Calculated properties

## amorphous SiO2 with 4.1 F/nm², etch step (*O)SiF3 + F(g) → *O• + SiF4(g) (F• breaking the last Si-O back bond, from the Si side; once the site has reacted with 1 HF), at a site where one Si atom starts bonded to F at 1.56, F at 1.56, F at 1.57, O at 1.60 Å, 1.45 nm² cell
rev-vdW-DF2//r²SCAN+rVV10 results
remark: r2SCAN+rVV10 missed its lab check on barriers; one patch of a glass that a learned potential made; one site of one small amorphous model; semilocal DFT tends to lower or remove radicals' barriers; the surface is metastable, as it has a lower form
activation energy from the adsorbed state: -0.02 eV
energy of the transition state relative to the isolated reactants: -0.48 eV
activation energy of the reverse reaction, measured from the adsorbed products: 0.65 eV
Ea,overall (largest rise from any state to a later one, incl. desorption): 0.15 eV